Calculated properties

DFT (PBEsol) predicts that Hg2S7Zn5 (R3m) has a Voigt–Reuss–Hill shear modulus of 26.58 GPa, an E_Hill of 70.90 GPa, a C11 of 103.3 GPa, a C12 of 52.64 GPa and a C13 of 48.30 GPa.